Computed values

## monoclinic hafnium oxide, complex formed by sulfur at the oxygen position and indium at the hafnium position, charge 0, spin 1/2, on the O site with 3 Hf at a mean 2.08 Å, about C1 symmetry, nucleus: Hf with 6 O at 2.04 to 2.22 Å and 1 S at 2.84 Å, 2.84 Å from the atom with the most spin
hybrid DFT (HSE06) results
remark: this charge is never the stable one; the isotropic part lacks core polarization
¹⁷⁷Hf HFC principal value Aii (lowest in magnitude): 5.76 MHz
hafnium-177 hyperfine interaction tensor eigenvalue with the middle absolute value: 6.02 MHz
¹⁷⁷Hf principal hyperfine coupling constant (largest in magnitude): 16.9 MHz